Calculated properties

r2SCAN gives Sm2Ge2O7 pyrochlore a density of 7.27 g/cm³ and an energy above competing phases of 30 meV/atom.
r2SCAN predicts that Y3Ga3Ti2O12 [#230] (remark: the magnetic order is undecided) has a net magnetic moment of 0.03 μB per atom.
HSE06 gives Ba5Ta4O15 [#12] a net magnetic moment of 0.00 μB per atom.
r²SCAN+rVV10 predicts that the (10-1) surface of CsTl3F4 [Pm] has a surface energy of 0.22 J/m².
r2SCAN gives Ba3Sr4Ge13 [#11] an energy above competing phases of 50 meV/atom and a states at Fermi level of 0.13 per eV per atom.
r2SCAN predicts that Zr5Cd4PbB8 [#160] has a shear modulus of 80 GPa and a Young's modulus of 196 GPa.
r2SCAN predicts that Ni2Pd3Be3 [#123] has a bulk modulus of 189 GPa.
HSE06 gives MgIn2(P2S6)2 [#3] a calculated band gap with spin-orbit coupling of 2.79 eV.